Computed values

| compound | space group | system | method | remark | result |
|---|---|---|---|---|---|
| SnIn4C2Te | #187 | - | r2SCAN meta-GGA | - | density of states within about 0.2 eV of the Fermi level 0.299 states/eV per atom |
| cadmium monoxide | #225 | - | DFT-LDA | - | density of states within about 0.2 eV of the Fermi level 0.253 states/eV per atom; mean Fermi velocity 2.271 10⁵ m/s |
| NiCo4Ir3 | #99 | on the lattice of Ir3Co4Pt | optPBE-vdW | - | density of states within about 0.2 eV of the Fermi level 1.489 states/eV per atom; spin polarisation near the Fermi level -19.62 %; largest spin moment on one atom 1.766 μB |
| ScHf3C2O2 | P3m1 | - | WC | - | density of states within about 0.2 eV of the Fermi level 0.292 states/eV per atom |
| Pt3Li | #221 | on the lattice of ErPt3 | OFR2 | doubtful | density of states within about 0.2 eV of the Fermi level 0.774 states/eV per atom; mean Fermi velocity 4.082 10⁵ m/s |
| Ta3Mn2Ag | P4/mmm | - | vdW-DF2 | - | density of states within about 0.2 eV of the Fermi level 0.672 states/eV per atom |
| AlAu2Zr | #194 | -0.8% biaxial strain in the (0001) plane | SOGGA | - | density of states within about 0.2 eV of the Fermi level 0.497 states/eV per atom; energy relative to the unstrained cell 2.042 meV/atom; mean in-plane stress, positive in tension -2.298 GPa |
| Nb2PtS6 | #12 | at 3 GPa | rev-vdW-DF2 | - | density of states within about 0.2 eV of the Fermi level 0.160 states/eV per atom |
| Sc2GaB2P4N | #44 | - | mTASK | - | density of states within about 0.2 eV of the Fermi level 0.102 states/eV per atom |
| NbVCrN3 | #107 | on the lattice of CrTiNbN3 | GGA-PBEsol | doubtful | density of states within about 0.2 eV of the Fermi level 0.645 states/eV per atom; spin polarisation near the Fermi level -15.35 %; largest spin moment on one atom 2.199 μB; magnetocrystalline anisotropy (positive for an easy axis) 0.002 meV/atom; magnetocrystalline anisotropy per volume (positive for an easy axis) 0.038 MJ/m³; orbital moment of the most magnetic element -0.035 μB |
| PbCo2Mn | #225 | +1.5% uniaxial strain along [001], other dimensions held | GGA-PBEsol | - | density of states within about 0.2 eV of the Fermi level 0.427 states/eV per atom; mean Fermi velocity 4.743 10⁵ m/s; largest spin moment on one atom 3.212 μB; energy relative to the unstrained cell 2.051 meV/atom; uniaxial stress, positive in tension 3.153 GPa |
| InNi4 | #74 | - | HSE06 hybrid DFT | - | density of states within about 0.2 eV of the Fermi level 0.354 states/eV per atom; spin polarisation near the Fermi level -27.23 %; largest spin moment on one atom 0.867 μB |
| Sn3AlAg6 | #8 | on the lattice of Ag6AlGa3 | DFT-LDA | doubtful | density of states within about 0.2 eV of the Fermi level 0.294 states/eV per atom |
| HfFe2 | Fd-3m | spins parallel | r2SCAN meta-GGA | - | density of states within about 0.2 eV of the Fermi level 0.483 states/eV per atom; spin polarisation near the Fermi level -2.21 %; largest spin moment on one atom 2.468 μB |
| dizirconium silicide | #140 | +1.5% uniaxial strain along [001] | GGA-PBEsol | - | density of states within about 0.2 eV of the Fermi level 0.585 states/eV per atom; energy relative to the unstrained cell 2.763 meV/atom; uniaxial stress, positive in tension 2.808 GPa |
| Ni3In | I4/mmm | - | GGA-PBEsol | - | density of states within about 0.2 eV of the Fermi level 1.352 states/eV per atom; mean Fermi velocity 1.881 10⁵ m/s; shear modulus (Hill average) 58.61 GPa; Young's modulus (Hill average) 158.4 GPa; elastic constant C11 231.5 GPa; elastic constant C12 137.6 GPa |